Computed values

Calculations on RbMnS₂ (I4̄m2, No. 119) with DFT-HSE06 (remark: not the ground state; doubtful: it includes the strain energy of another functional's geometry) yield a formation energy from the elements of -0.8 eV per atom.
Calculations on BAl₄P₄As (R3m, No. 160) with DFT-HSE06 yield a computed minimum direct energy gap of 1.505 eV.